[DFT-r2SCAN] SrMg4Zn (Pmma), neutral Zn antisite on the Mg site (next to 2 Zn), periodic cell with 24 atoms: mean outward displacement of first-shell atoms from the defect site = -0.141 angstrom, maximum host-atom displacement Δr_max = 0.142 angstrom
[DFT-PBEsol] cadmium pyrotantalate (Cd2Ta2O7) (C2/m): median photon energy of the optical transitions = 7.801 eV
[SevenNet-l3i5 (machine-learned potential)] Ba4GeTeBr2 (P2/m): incompressibility = 23 GPa
[DFT (LDA)] Co4Ni5 (I4/mmm), (100) surface, 14.7 Å film: E_vac − E_F = 4.58 eV